1. HfGeO₄ (Pmmn): DFT-LDA calculated smallest direct gap 1.139 eV
2. SiO₂ (Ama2): HSE06@PBE calculated band gap 7.49 eV [expt.: SiO2 (phase not stated): band gap = 9.2 eV]
3. WMoMnB₂ (Cmmm): SevenNet-l3i5 (machine-learned potential) formation energy -0.45 eV per atom
4. MoZrSe₄ (P6̄m2), +2% biaxial strain in the (0001) plane: rev-vdW-DF2 volume 23.4 Å³ per atom
5. Mg₂HfSiO₆ (Cc): WC (remark: doubtful) hole mass (harmonic mean over directions) 2.859 m_e
6. AlB5N6 (P-62m), +3% uniaxial strain along [1-100]: r2SCAN+D3(BJ) energy relative to the unstrained cell 17.33 meV/atom, uniaxial stress, positive in tension 19.47 GPa
7. WGeSi (Pm): DFT (PBE) lattice constant a 4.657 Å, lattice constant b 4.652 Å, lattice constant c 8.063 Å, density 10.82 g/cm³, mean distance to the nearest neighbour 2.636 Å, β of the conventional cell 90.10 °
8. Mg₂SnS₃ (Immm): DFT (PBEsol) hole mass (harmonic mean over directions) 0.225 m_e
9. ordered In₀.₅Ga₀.₅S (R3m), -2% biaxial strain in the (0001) plane: PBE+D3(BJ) mean electron effective mass 0.18 electron masses
10. TaWGe (P3m1): PET-OMAD-S (machine-learned potential) formation energy 0.26 eV per atom
11. TaSe₂, two-dimensional crystal: DFT-LDA (remark: without LO-TO splitting) highest zone-center phonon frequency 271 cm⁻¹
12. CoNi₄Si₁₀ (I4/mmm), -1% uniaxial strain along [100]: SevenNet-l3i5 (machine-learned potential) volume 13.2 Å³ per atom
13. HfNbO4 (P-4m2), -4.5% uniaxial strain along [100]: DFT (PBE) density of states within about 0.2 eV of the Fermi level 0.687 states/eV per atom
14. HgMg2SeTe2 (P3m1): SevenNet-l3i5 (machine-learned potential) bulk modulus 35 GPa
15. FeCo₄ (I4/mmm): DFT (PBEsol) volume 10.5 Å³ per atom
16. ordered Zr₀.₅Ti₀.₅O₂ (Pc), on the lattice of HfZrO4: DFT (PBE) (remark: doubtful) mean electron effective mass 2.16 electron masses
17. ordered Hf₀.₂₅Zr₀.₇₅O₂ (I4̄2m): DFT (PBE) mean electron effective mass 0.84 electron masses
18. PdTe2 (P-3m1), -2% biaxial strain in the (0001) plane: DFT (PBE) (remark: without LO-TO splitting) highest zone-center phonon frequency 183 cm⁻¹
19. RbKBrI (P4/mmm), +2.4% biaxial strain in the (001) plane: GW (G₀W₀@PBE) calculated band gap 6.15 eV
20. ordered In₀.₅Ga₀.₅N (Cm), +1.6% uniaxial strain along [100]: DFT (PBE) longest distance from In to its first shell of neighbours 2.203 Å, mean transverse strain -0.423 %
21. ordered Ba₀.₅Sr₀.₅O (R3̄m), +0.75% shear strain between [0001] and [11-20]: DFT-LDA (remark: without LO-TO splitting) highest zone-center phonon frequency 414 cm⁻¹
22. InGaPAs (Pmm2), -0.75% biaxial strain in the (001) plane: DFT (PBE) longest distance from In to its first shell of neighbours 2.629 Å, strain normal to the (001) plane 0.698 %
23. ordered Ta₀.₅Nb₀.₅P (Imm2), +1.5% biaxial strain in the (001) plane, other dimensions held: SevenNet-l3i5 (machine-learned potential) energy relative to the unstrained cell 11.36 meV/atom, mean in-plane stress, positive in tension 7.366 GPa
24. ordered Hf₀.₂₅Zr₀.₇₅S₂ (P1): CHGNet 0.3.0 (machine-learned potential) volume 20.6 Å³ per atom